Q: What does r2SCAN+rVV10 give for Ti-doped orthorhombic Pbcn Hf₀.₅Zr₀.₅O₂ with 12.5% of cation sites doped (lattice-matched to the polar phase's (111) plane under +2% biaxial strain, own minimum-energy orientation, cation disorder from a single Hf₁₄Zr₁₄Ti₄O₆₄ SQS)?
A: The effective coordination number around Ti is 5.5, the average bond distance of Ti to its bonded neighbors is 1.959 Å, the effective coordination number around Hf is 5.8, the average bond distance of Hf to its bonded neighbors is 2.087 Å, the effective coordination number around Zr is 5.8 and the average bond distance of Zr to its bonded neighbors is 2.109 Å.

Task: estimate the r2SCAN+rVV10 result for Ti-doped orthorhombic Pbcn HfO₂ with 6.25% of cation sites doped (lattice-matched to the polar phase's (001) plane under +1% biaxial strain, own minimum-energy orientation, cation disorder from a single Hf₃₀Ti₂O₆₄ SQS).
Answer: effective coordination number around Ti 5.7, average bond distance of Ti to its bonded neighbors 1.992 Å, effective coordination number around Hf 5.9, average bond distance of Hf to its bonded neighbors 2.099 Å, effective coordination number around O 2.9 and average bond distance of O to its bonded neighbors 2.091 Å

Task: estimate the r2SCAN+rVV10 result for monoclinic (P21/c) Hf0.75Zr0.25O2 with Ti on 6.25% of the cation sites (stress-free, one quasi-random Hf23Zr7Ti2O64 cell).
Answer: effective coordination number around Ti 5.8, average bond distance of Ti to its bonded neighbors 2.012 Å, effective coordination number around Hf 6.7, average bond distance of Hf to its bonded neighbors 2.125 Å, effective coordination number around Zr 6.7 and average bond distance of Zr to its bonded neighbors 2.135 Å